DFT results

Mn5ZnGa2 (I4/mmm) by PBEsol (remark: doubtful) => lattice constant a 3.751 Å, c-axis lattice parameter 13.98 Å, crystallographic density Dx 8.094 g cm⁻³, average nearest-neighbour interatomic distance 2.550 Å, shortest interatomic distance d_min 2.537 Å
ZrSe3 (P21/m), Ru_{Zr} defect, 1 out of 8 by SOGGA11 (remark: doubtful: it includes the strain energy of another functional's geometry) => substitutional energy 5.0 eV
Ba2SnBiO6 (Fm-3m), neutral Sn_{Bi} defect, 40-atom supercell, referenced to the pure elements by r2SCAN => formation enthalpy -2.3 eV
HfSbS4 (C2/m), sheet, 1 layer by r²SCAN+D3(BJ) => N(E) within ~0.2 eV of EF 0.309 states/eV per atom
PbSe2 (Pnnm), neutral Se_{Pb} defect, 24-atom supercell by PBEsol => avg. 1NN radial relaxation around the defect (+ outward, − inward) -0.272 Å, maximum displacement of a host atom from its unrelaxed position 0.460 Å
LaAgGeTe3 (P21/m), neutral Ge_{Te} defect (next to 1 Ag, 2 Ge and 3 La), 24-atom supercell, referenced to the pure elements by PBEsol => formation enthalpy 2.3 eV
SrNi2Ge (P63/mmc), Cu substituting for Ni, 1 in 16 by HSE06 => N(E) within ~0.4 eV of EF 0.415 states/eV per atom
ordered Sc0.5Al0.5N (Pm), Si_{Al} defect (site 3 of 4), 1 out of 8 by r²SCAN+D3(BJ) => calculated largest Eg near the Fermi energy 2.735 eV, calculated HOMO-LUMO energy gap ΔEHL 0.000 eV